## amorphous InGaZnO4 quenched at 3 K/ps, O atom (bonded to 3 In and 1 Zn; 2.98 Å from the defect) at an O vacancy holding one H (charge -1; as H on metal; the missing O was bonded to 3 In; nearest metals In at 1.9 Å, In at 1.9 Å, In at 2.0 Å, Zn at 2.9 Å and Ga at 3.5 Å)
LAK on r2SCAN geometries results
remark: such values missed their lab check; a learned potential made the glass; metals trap two of the electrons, and in HSE06 such forms are almost never as stable as charge +1; includes a lasting rearrangement of the glass
oxygen-17 quadrupolar coupling C_Q: -3.18 MHz